DFT results

Formula  Case  Functional  Remark  Result
the reaction Al(CH3CH(CH3)O)I* → AlI* + CH3CH(CH3)O* on Al-terminated γ-TiAl(110)  -  r2SCAN+rVV10//rev-vdW-DF2  this method puts whole depositions too far uphill; the slab's lower magnetic state isn't used  reaction energy (each species adsorbed separately) 0.39 eV
hydroxylated monoclinic ZrO2(-111), with 4.5 bridging OH per nm²  N atom (in C6H6N; bonded to H and C, and to Zr of the surface) of the adsorbed product of the step OH* + aniline → NHPh* + H2O, coverage 0.75 per nm²  HSE06 ΔSCF on r2SCAN+rVV10 geometries  its lab check passed, but had no case like this; the product may have lower forms  core-level N 1s binding energy (from the vacuum level of the adsorbate-free surface, calibrated to one measured line) 401.98 eV
Si(100)-(2×1):H with one H per dimer atom  reaction SiH2I2 → SiH2I* + I* (opening one of the surface's Si-Si bonds), supercell area 1.18 nm², p_gas = 10 Pa  transition-state theory on ωB97M-V//r2SCAN+rVV10  r2SCAN+rVV10 missed its lab check on sticking probabilities; with estimated vibrations  log10 of the rate constant of the reaction from the adsorbed state in s⁻¹ (250 °C) -6.7
gaseous AlF(NH2)  name: amidofluoroaluminium  r2SCAN-D4//ωB97X-D3(BJ)  not checked against measurements  vertical ionization energy 8.67 eV; adiabatic ionization energy 7.73 eV; vertical electron affinity 0.99 eV; adiabatic electron affinity 1.26 eV; anion vertical detachment energy 1.54 eV
gas-phase dissociative electron attachment e⁻ + Ga(NHMe)3 → Ga(NHMe)2⁻ + NHMe  -  ωB97M-V//ωB97X-D3(BJ)  not checked against measurements  thermochemical threshold energy at 0 K 1.90 eV
bare Cu(111) surface  Hf(NO3)4 adsorbed, A = 0.88 nm² per cell  optB88-vdW//r2SCAN+rVV10  not checked against measurements; the adsorbed molecule has a nearly broken bond  molecular adsorption energy (negative if bound) -1.02 eV
the reaction SiH2Cl2* → SiHCl2* + H* on Co(0001)  -  optB88-vdW//rev-vdW-DF2  the same calculation in rev-vdW-DF2 missed its lab check; it probably has a faster way to split; no saddle was found on the path; a reactant or product has no intact minimum; further bonds break past the saddle  energy of the proposed path's top relative to the gas-phase reactant -0.41 eV
(301)/[010] STGB in C11b WSi₂  -  LAK + Landauer transport  the same calculation in r2SCAN missed its lab check on pure metals' clean boundaries; sensitive to the cell, as the crystal has few channels  specific resistance 12.0 fΩ m²; mean electron reflection probability 60.9 %; Landauer conductance per area 0.05086 ×10¹⁵ S/m²
amorphous BN with sp² bonding  reaction B-N + HF → B-F + H-N of one molecule with one B-N bond, bond selected as typical, B–N distance 1.42 Å, first shell of 3 N for the attacked B and 3 B for the leaving N, B–N–B angles involving the bond 102°, 115°  PBE0-D3(BJ) on r2SCAN+rVV10 geometries  the glass is a bond-switching model; the molecule splits at another bond first; the attacked bond doesn't fully break  theoretical gap of the cell at Γ (in the product) 4.06 eV
gaseous BMeI  name: iodo(methyl)boron  B2GP-PLYP-D3(BJ)//ωB97X-D3(BJ)  not checked against measurements  vertical ionization energy 7.63 eV; vertical electron affinity 0.33 eV; adiabatic electron affinity 0.91 eV; anion vertical detachment energy 1.69 eV
ZrO₂ in the tetragonal P42/nmc structure with Sr replacing 6.25% of the cations, charge-balanced by vacancies on 3.12% of the O sites  polar-phase (001) in-plane lattice, ε∥ = 0%, this phase in its lowest-energy epitaxial orientation, single quasirandom Zr₃₀Sr₂O₆₂ supercell  r2SCAN+rVV10  the tetragonal cell is distorted, and is tetragonal only on average  volume per cation site 34.38 Å³; mean in-plane stress (positive if tensile) 0.8 GPa
bond-switch-generated a-SiO₂ of normal density  reaction Si-O + HF → Si-F + H-O of one molecule with one Si-O bond, for cleavage of one 1.62 Å bond selected for a low transition-state energy, where the attacked Si has 4 O neighbors and the departing O has 2 Si neighbors, with an Si–O–Si angle of 122°  rev-vdW-DF2 on r2SCAN+rVV10 geometries  barely checked against measurements; the glass is a bond-switching model; probably about 0.2 eV too low, to judge by coupled cluster on molecules; the attacked bond doesn't fully break  transition-state energy (relative to the free gas and the empty glass) 0.19 eV; activation barrier (from the molecule's lowest state beside the bond) 0.57 eV